Task: estimate the ωB97M-V//PBE0-D3(BJ) result for the gas-phase reaction W(PF3)3 → W(PF3)2 + PF3 (remark: this method missed its lab check).
Answer: reaction enthalpy for bond cleavage at 298 K 261.8 kJ mol⁻¹, Gibbs free energy of reaction at 298 K and 1 bar 196 kJ mol⁻¹, Gibbs free energy of reaction at 500 K and 1 bar 150 kJ mol⁻¹ and Gibbs free energy of reaction at 700 K and 1 bar 104 kJ mol⁻¹